Computed values

- α-cristobalite SiO₂(101) slab bearing 4.9 single silanols (≡Si-OH) per square nanometer of surface, band of the Si-O stretch of OH bonded to Si (mixed with the motion of the slab's own bonds; bend of OH bonded to Si; the higher in wavenumber of 2 such; one mode per cell) at the reacting site after the step O-HfI3* + H → O-HfI2* + HI (earlier: HfI4 binds at O-H and loses I as HI), 1.6 nm² cell: rev-vdW-DF2 (remark: not checked against measurements; the product may have lower forms) infrared intensity (per cell, field normal to the surface) 5.8 km/mol